Simulation summary

LDA run on orthorhombic WPtGe (Pnma, orthorhombic) (remark: doubtful: it includes the strain energy of another functional's geometry) finished: energy of formation = 0.02 eV per atom
vdW-DF2 run on Al2SiO5 (Pnnm) (remark: doubtful: it includes the strain energy of another functional's geometry) finished: energy of formation = -3.22 eV per atom [observed: formation enthalpy -2590 kJ/mol (andalusite, 298 K)]
r2SCAN run on hexagonal Hf6PdGa2 (P-62m, hexagonal) finished: energy of formation = -0.45 eV per atom
PBEsol run on rhombohedral In2PbMo2O8 (R-3m, rhombohedral) finished: energy of formation = -1.62 eV per atom
HSE06 run on tetragonal AuAlTe2 (I-42d, tetragonal) finished: energy of formation = -0.41 eV per atom
WC run on monoclinic HfZr2TiN2 (Pm, monoclinic) (remark: doubtful: it includes the strain energy of another functional's geometry) finished: energy of formation = -1.36 eV per atom
LDA run on tetragonal CaAg2CuF8 (I-4, tetragonal) (remark: doubtful: it includes the strain energy of another functional's geometry) finished: energy of formation = -2.06 eV per atom
r2SCAN-L run on cubic LiHfPd2 (Fm-3m, cubic) finished: energy of formation = -0.58 eV per atom
RPA@r2SCAN run on orthorhombic VCu2 (Immm, orthorhombic) finished: energy of formation = 0.12 eV per atom
GAM run on trigonal WMo2S2Se2Te2 (P3m1, trigonal), P3m1-type order, 4% pairs of dissimilar atoms (remark: doubtful: it includes the strain energy of another functional's geometry) finished: energy of formation = -0.16 eV per atom
RPA@r2SCAN run on Co6ZrSi4 (P-6m2) (remark: doubtful: it includes the strain energy of another functional's geometry) finished: energy of formation = -0.49 eV per atom
LDA run on tetragonal SnGeSi4N8 (I-4, tetragonal) (remark: doubtful: it includes the strain energy of another functional's geometry) finished: energy of formation = -0.96 eV per atom